Simulation summary

| compound | case | functional | remark | result |
|---|---|---|---|---|
| one Sn dopant at a first-layer Ru lattice site of the Ru(101̄0) slab | - | BEEF-vdW on rescaled rev-vdW-DF2 geometries | the same calculation in rev-vdW-DF2 missed its lab check on pure metals | energy to substitute tin for ruthenium, with solid α-tin and solid ruthenium as reservoirs -1.72 eV; ΔE_seg (this site minus the equivalent site at 4.6 Å depth) -2.46 eV |
| single N-for-Si substitution 4.9 Å under the mixed Ni–Si termination of NiSi(111) | b < a < c setting | rev-vdW-DF2 | this method missed its lab check on pure metals | ΔE_sub (N from NH₃(g) − 3/2 H₂(g), Si to Si(s)) 3.84 eV |
| W in place of one Al atom 5.8 Å below the Al-terminated RuAl(100) surface | - | RPBE on rescaled rev-vdW-DF2 geometries | the same calculation in rev-vdW-DF2 missed its lab check on pure metals | W-for-Al substitution energy vs. solid tungsten and aluminum 0.29 eV |
| single Rh_Si defect 3.1 Å beneath the Si-terminated (111) surface of C54-TiSi₂ | indexed with a < b < c | BEEF-vdW on rescaled rev-vdW-DF2 geometries | the same calculation in rev-vdW-DF2 missed its lab check on pure metals; the clean surface is partly reconstructed | Rh-for-Si substitution energy vs. solid rhodium and silicon 0.21 eV; ΔE_seg (this site minus the equivalent site at 4.4 Å depth) -0.31 eV |